First-principles data

Crystal	Symmetry	System	Functional	Result
Mo2SSeTe2	P3m1	+1% biaxial strain in the (0001) plane	r2SCAN+rVV10	a-axis length 3.418 angstrom; length of lattice vector c 13.43 angstrom; ρ_calc 6.823 g/cm3; nearest-neighbor distance averaged over all atoms 2.599 angstrom; shortest Se nearest-neighbour distance 2.566 angstrom; d_max from Se to its first coordination shell 2.566 angstrom
tetragonal Fe4Co5Zn3O16	P-4m2	-	PBE+U	a-axis length 5.902 angstrom; length of lattice vector c 8.324 angstrom